WC gives the Hf$_{3}$Zn$_{2}$ (101) surface [P4/mmm, No. 123] (d$_{slab}$ = 12.7 Å) (remark: doubtful: it includes the strain energy of another functional's geometry) a surface energy per unit area of 2.31 J/m^2.
r2SCAN meta-GGA gives Hf4SiGe3 [Pm-3m] a bulk elastic modulus of 124 GPa.
GGA-PBEsol gives a neutral Te-on-In antisite defect (site 1 of 2) in NiIn$_{2}$Te$_{4}$ [I$\bar{4}$, No. 82] (calculated in a cell of 35 atoms) a near-Fermi-level density of states (DOS, window half-width ≈ 0.4 eV) of 0.638 states/eV per atom.
r2SCAN+rVV10 predicts that a neutral vacant Co site (8-fold site) in Ti$_{2}$Co$_{4}$Al$_{3}$ [P$\bar{3}$m1, No. 164] (calculated in a cell of 36 atoms) has a near-Fermi-level density of states (DOS, window half-width ≈ 0.4 eV) of 0.412 states/eV per atom, an electron spin polarization in an energy window around E$_{F}$ of 33.12 %, a total spin moment per cell of 14.48 μ_B and a largest on-site spin moment of 1.390 μ_B.
HSE06 hybrid DFT predicts that As-site P in H$_{2}$CuFe$_{2}$As$_{2}$O$_{10}$ [P$\bar{1}$, No. 2] (1 of 4 replaced) (remark: not the ground state; doubtful) has a computed maximum bandgap in the neighbourhood of the Fermi energy of 3.509 eV, a computed E$_{gap}$ (HOMO-LUMO) of 3.509 eV, a total spin moment per cell of 18 μ_B and a largest on-site spin moment of 4.266 μ_B.
HSE06 hybrid DFT gives Rb$_{2}$AsP$_{2}$ [Fmmm, No. 69] a computed maximum bandgap in the neighbourhood of the Fermi energy of 1.308 eV and a computed E$_{gap}$ (HOMO-LUMO) of 1.308 eV.
r2SCAN meta-GGA gives the Bi$_{3}$Te$_{2}$Se$_{2}$ (110) surface [C2/m, No. 12] (d$_{slab}$ = 8.3 Å) an ionization potential of 4.44 eV.
r2SCAN+SOC predicts that the ZrTi$_{3}$N$_{2}$ (010) surface [Amm2, No. 38] (d$_{slab}$ = 3.5 Å) has a near-Fermi-level density of states (DOS, window half-width ≈ 0.2 eV) of 0.778 states/eV per atom.